crystal	space group	case	theory	remark	result
YbOBr	P4/nmm	-	sX-LDA	4f levels left out	calculated electronic band gap 5.32 eV
hafnium zirconium iridium nitride (Hf2ZrIrN)	Cmcm	Pb(Ir) center, 1 in every 6 substituted	DFT-HSE06	-	DOS near EF (about ±0.4 eV) 0.392 states/eV per atom
Ti4InGeC2	P-6m2	-	N12	doubtful: it includes the strain energy of another functional's geometry	heat of formation -0.79 eV per atom
LaAuAl intermetallic	Imm2	(100) facet, 6.9 Å slab	DFT-HSE06	-	DOS near EF (about ±0.2 eV) 0.595 states/eV per atom